First-principles data

## Cu2MnRb3F9 [P4/mmm]
PBE+U results
net moment: 0.20 μB per atom